Computed values

When the first transition state in the aqueous cleavage of the Si-H bond of Si(OSiH3)3-H (a cluster model of silicon's native oxide) by OH⁻ (3 further explicit waters, etchant at 1 mol/L, associative path; at this point: Si-O forms and H transfer) is calculated with ωB97M-V/SMD//B3LYP-D4, the Wiberg bond order (WBO) of the silicon–hydrogen bond to the leaving group is 0.84, the IAO charge on the central Si atom is 1.67 e, the leaving H atom charge (IAO) is -0.21 e and the Si-O WBO (bond being formed) is 0.06.